Simulation summary

Task: estimate the PBEsol + spin-orbit coupling + Landauer transport result for the fcc Ir(111) / one sheet of 2H-TaS2 / fcc Ir(111) junction (listed from the bottom up, matched at 13:9:13 surface cells, strained by up to 1%, each crystal's close-packed rows turned from the last one's by 14° then 14°, the two leads twinned, taking the sheet's zigzag rows) (remark: the same calculation in r2SCAN missed its lab check on sharp joins of pure metals; an idealized interface).
Answer: ASR (area-specific resistance) 2.84 fΩ m², ⟨R⟩, average electron reflection probability 83.6 % and conductance per area from the Landauer formula 0.2939 ×10¹⁵ S/m²

Task: estimate the RPBE result for Ga grain-boundary diffusion in fcc Al along the Σ5 (210)[001] symmetric tilt boundary (remark: the same calculation in r2SCAN missed its lab check).
Answer: migration barrier of the Ga_Al–V_Al complex in the [001] direction 0.34 eV, migration barrier of the Ga_Al–V_Al complex in the [1-20] direction 0.40 eV and energy barrier for Ga interstitial or interstitialcy migration along [001] 0.35 eV

Q: What does transition-state theory on rev-vdW-DF2//r²SCAN+rVV10 give for the reaction Ru(tmm)(CO)3 → Ru(tmm)(CO)2* + CO (Ru(tmm)(CO)3 = tricarbonyl(trimethylenemethane)ruthenium) at a full inhibitor layer of 3-hexyne (bound by hexyne + H* → C6H11*; 2.5 per nm²) on a-HfO2 with a surface OH coverage of 6.7 per nm² (1.19 nm² cell, gas at 10 Pa) (remark: not checked against measurements; a higher saddle may lie on the way; from a constrained structure, not a true saddle; one patch of a glass that a learned potential made; with estimated vibrations)?
A: The log10 of the rate constant from the adsorbed state in s⁻¹ at 250 °C is -22.0.

Q: What does transition-state theory on r²SCAN-D4//PBE0-D3(BJ) give for the gas-phase reaction SiMe3(NHiPr) → SiHMe3 + HN=CMe2 (remark: not checked against measurements)?
A: The lg(k∞/s⁻¹) at T = 200 °C is -20.6, the lg(k∞/s⁻¹) at T = 300 °C is -14.8 and the lg(k∞/s⁻¹) at T = 400 °C is -10.7.

Task: estimate the HSE06 on r²SCAN+rVV10 geometries result for Sr3Hf2O7 (Cmc21).
Answer: computed VBM–CBM gap 5.9 eV

Q: What does ωB97M-V//ωB97X-D3(BJ) give for the gas-phase dissociation InH2(AsH3)⁺ → InH2 + AsH3⁺ (remark: not checked against measurements)?
A: The dissociation energy (T = 0 K) is 4.08 eV.

Q: What does rev-vdW-DF2 give for CH3NC on Cu(111)?
A: The q_ads (Bader) is -0.22 e, the adsorption-induced work function change at a coverage of one adsorbate per 0.9 nm² is -0.89 eV and the highest unscaled harmonic adsorbate frequency ω_max is 3012 cm-1.

Task: estimate the r2SCAN result for an In atom (bonded to 6 O; 3.74 Å from the defect) at interstitial H (charge -1; as H on metal; nearest metals In at 1.9 Å, In at 2.3 Å, In at 2.9 Å, Ga at 3.1 Å and Ga at 3.4 Å) in amorphous In-Ga-Zn-O (In:Ga:Zn = 10:1:1) (remark: such values missed their lab check, which had only other elements; a learned potential made the glass; usually not the lowest form at this charge).
Answer: C_Q(¹¹⁵In) 199 MHz and ηQ 0.47

Q: What does r²SCAN with semicore states give for a Ga atom (bonded to 4 O at 1.81 to 1.85 Å) in amorphous InGaZnO4 (cooled at 3 K/ps) (defect-free, quenched sample 1) (remark: such values missed their lab check; a learned potential made the glass)?
A: The ⁷¹Ga quadrupole coupling constant (C_Q) is -10.4 MHz.

Q: What does r2SCAN give for yttrium replacing platinum at the intrinsic stacking fault on the (111) plane in Pt (Fm-3m) (remark: not checked against measurements)?
A: The segregation energy at the site closest to the fault plane (negative = bound) is -0.278 eV.

Task: estimate the rev-vdW-DF2 result for the reaction MoF5* + SiCl3* → MoF4* + SiCl3F* on Si-terminated Mo3Si(110) (remark: this method puts whole depositions too far uphill; a bond is so stretched that an adsorbate may be little more than its pieces).
Answer: ΔrE for separately adsorbed species 0.15 eV

Task: estimate the HISS result for interstitial O in amorphous In-Ga-Zn-O with an In:Ga:Zn atomic ratio of 3:2:1 (at a site where it rests at charge 0 as a peroxide ion, with O bonded to In at 2.12 Å, In at 2.18 Å, and O bonded to In at 2.19 Å, In at 2.25 Å) (remark: a learned potential made the glass; not checked against measurements, and a related check on crystals missed; a single hole may be bound too weakly; one site in one model; includes a lasting rearrangement of the glass).
Answer: effective electron correlation energy (U) -0.93 eV

Q: What does r²SCAN-D4//ωB97X-D3(BJ) give for the gas-phase electron-impact dissociative ionization BiS + e⁻ → S⁺ + Bi + 2e⁻ (remark: not checked against measurements)?
A: The thermodynamic threshold (T = 0 K) is 13.75 eV.

Q: What does r²SCAN+rVV10 give for wurtzite GaN with Sc on 16.7% of the cation sites ((0001) film at 0% biaxial strain, one quasi-random Ga40Sc8N48 cell) (remark: not checked against measurements)?
A: The electromechanical coupling coefficient k_t² is 4.3 %.

Q: What does r2SCAN give for an O atom (bonded to 4 In; 2.07 Å from the defect) at interstitial H (charge -1; as a hydroxyl; nearest metals In at 2.4 Å, In at 2.5 Å, In at 2.8 Å, In at 2.9 Å and In at 2.9 Å) in amorphous In-Ga-Zn oxide (In:Ga:Zn = 4:1:1) (remark: such values missed their lab check; a learned potential made the glass; it may ionize in a larger cell; metals trap two of the electrons, and in HSE06 such forms are almost never as stable as charge +1; includes a lasting rearrangement of the glass)?
A: The NQCC C_Q for ¹⁷O is 2.81 MHz and the ηQ is 0.30.

Task: estimate the r²SCAN-D4//ωB97X-D3(BJ) result for Fe–NO bond cleavage in gas-phase Fe(NO) (remark: not checked against measurements; a ground state's spin is unsure).
Answer: BDE(0 K) 1.93 eV

Task: estimate the RPBE//rev-vdW-DF2 result for the reaction Ir(EtCp)* + H* → Ir* + EtCpH* on Si-terminated IrSi(011) (axes b < a < c) (EtCpH: 1-ethylcyclopentadiene) (remark: this method puts whole depositions too far uphill).
Answer: ΔrE for separately adsorbed species 1.53 eV

Q: What does r²SCAN on r²SCAN+rVV10 geometries give for one Ne atom in a-HfSiO4 (at one cell's lowest site, centred 3.07 Å from the nearest atom of the undisturbed glass, closest contact Ne to O 3.09 Å) (remark: not checked against measurements; a learned potential made the glass)?
A: The gas insertion energy E_ins (w.r.t. the free gas, negative for binding) is -0.08 eV.

Task: estimate the r²SCAN+rVV10//rev-vdW-DF2 result for *CH2CH + *O → *CH2C + *OH on Rh(211) (remark: the same calculation in rev-vdW-DF2 missed its lab check; the slab's lower magnetic state isn't used).
Answer: energy barrier measured from the isolated adsorbed reactants 0.87 eV

Task: estimate the r2SCAN result for Al-site P in YAG (Y3Al5O12) (Ia-3d) (on the 24d site with 4 O neighbours at a mean 1.77 Å).
Answer: closest phosphorus–oxygen distance, charge state +2 1.55 angstrom, off-center distance of the P dopant, charge state +2 0.00 angstrom, closest phosphorus–oxygen distance, charge state 0 1.59 angstrom and off-center distance of the P dopant, charge state 0 1.04 angstrom

Task: estimate the r²SCAN+rVV10 result for Ni at an interstitial site in wurtzite CdS (remark: a lower state may be missing).
Answer: number of unpaired spins in charge state +2 2, number of unpaired spins in charge state +1 1, number of unpaired spins in charge state 0 0.0, on-site magnetic moment of Ni in the +2 charge state, integrated over the PAW sphere 1.36 μ_B and on-site magnetic moment of Ni in the +1 charge state, integrated over the PAW sphere 0.83 μ_B

Task: estimate the PBEsol result for Nb at the bcc Mo Σ19 (116)[1-10] symmetric tilt boundary (one solute atom per 0.61 nm²) (remark: only its sign in r2SCAN was checked against measurements).
Answer: Rice-Wang strengthening energy per solute atom (positive = strengthening, negative = embrittling), solute left at its as-cleaved site 0.39 eV

Task: estimate the transition-state theory on HSE06-D3(BJ)//r²SCAN+rVV10 result for MoCl5 adsorbed on a full inhibitor layer of ethanol (bound by EtOH + OH* → C2H5O* + H2O; 5.4 per nm²) on a-Al2O3 with a surface OH coverage of 7.2 per nm² (1.11 nm² cell) (remark: not checked against measurements; one patch of a glass that a learned potential made; the slab has a lower form; with estimated vibrations).
Answer: Ea(molecular desorption, 400 °C) in the Arrhenius rate law 0.89 eV, log10 of the rate coefficient for molecular desorption in s⁻¹ at 250 °C 10.9 and log10 of the rate coefficient for molecular desorption in s⁻¹ at 400 °C 12.8

Task: estimate the RPBE result for S substituting for Mo at the coincidence interface of tetragonal MoSi2(110) with Ti(0001) (one solute atom per 0.71 nm², matched at 4:9 surface cells, rotated by 0.1°, Ti strained by 2.8% and 2.5%) (remark: not checked against measurements; an idealized interface, with no sites tried inside the Ti).
Answer: segregation energy at the most stable site, relative to a substitutional site in bulk MoSi2 (negative = favorable segregation) -3.98 eV

Q: What does r2SCAN give for wurtzite ZnO co-doped with Li (25% of cation sites) and Sc (25% of cation sites) (stress-free, one quasi-random Zn24Li12Sc12O48 cell) (remark: the same calculation in r2SCAN+rVV10 missed its lab check)?
A: The ion-clamped dielectric constant perpendicular to c is 3.75 and the ε∞ parallel to c is 3.83.

Task: estimate the r2SCAN result for a dangling bond on a Si atom back-bonded to three Si atoms, with H added, near the interface between Si2N2O and Si(001) (1.0 Å into the Si from interface 2) (remark: one site in one model; a lower structure may be missing; the same calculation in HSE06 missed its lab check).
Answer: binding energy with respect to atomic H (positive = exothermic binding), q = 0 → 0 3.31 eV, dissociation energy to release a free H atom with the Fermi level at the VBM of Si (positive if bound) 3.31 eV, E_bind (isolated H atom reference, EF = EV + Eg/2 of Si, > 0 if bound) 3.31 eV and binding energy Eb with respect to a free H atom (EF at the Si CBM, Eb > 0 if bound) 3.22 eV

Q: What does r²SCAN+rVV10 give for CF2 adsorbed on W(110), with half a layer of O in threefold hollows (2×1) (coverage 0.88 per nm², intact) (remark: at best metastable, as a reacted form is lower in r2SCAN+rVV10)?
A: The adsorbate net charge from Bader analysis is -0.82 e and the change in work function on adsorption (ΔΦ) is 0.31 eV.

Q: What does HSE06 give for N on the O site in sinoite (Si2N2O) (charge +1, spin 1, about Cs symmetry, nucleus: N with 3 Si at 1.69 to 1.74 Å, 2.79 Å from the atom with the most spin, mean of 2 alike) (remark: HSE06, which gave the structure, may spread the hole too far)?
A: The PAW-sphere p spin population of the atom is 0.038 electrons.

Task: estimate the HSE06+D3(BJ)//r²SCAN+rVV10 result for a 6-atom Rh nanocluster on a bare rutile TiO2(110) support (unreacted with the surface) (remark: the same calculation in r2SCAN+rVV10 missed its lab check; the program warned about an electronic state; depends on the slab's thickness).
Answer: energy of the heaped or upright form less the flat-lying form -0.44 eV

Task: estimate the r2SCAN result for Sc-substituted InGaZnO4 (R3m, 25% of the In sublattice, 3.1×10²¹ cm⁻³) (crystal with Ga and Zn in separate layers, periodic array of neutral dopants, at the undoped r2SCAN lattice, no spin-orbit coupling) (remark: not checked against measurements).
Answer: computed forbidden energy gap of the dopant-free host 1.748 eV and computed gap between occupied and unoccupied bands of the doped supercell at the sampled k-points 2.034 eV

Q: What does scalar-relativistic MP2 give for an isolated pair of neutral Cs and Tl atoms (lowest electronic state found, head-on collision, by centre-of-mass energy) (remark: not checked against measurements; lacks spin-orbit coupling, which matters here)?
A: The distance of closest approach r0 at E = 1 eV is 2.589 angstrom, the distance of closest approach r0 at E = 3 eV is 2.336 angstrom, the distance of closest approach r0 at E = 10 eV is 1.992 angstrom, the distance of closest approach r0 at E = 30 eV is 1.665 angstrom and the distance of closest approach r0 at E = 100 eV is 1.329 angstrom.

Q: What does HSE06 on r²SCAN geometries give for the 90 O atoms in amorphous In-Ga-Zn-O (In:Ga:Zn = 2:1:3) (defect-free, quenched sample 2) (remark: such values missed their lab check; a learned potential made the glass)?
A: The absolute oxygen-17 quadrupolar coupling C_Q averaged over all oxygen atoms is 3.33 MHz, the average magnitude of C_Q(¹⁷O) for the 27 O atoms bonded to 3 metals is 4.48 MHz and the average magnitude of C_Q(¹⁷O) for the 63 O atoms bonded to 4 metals is 2.84 MHz.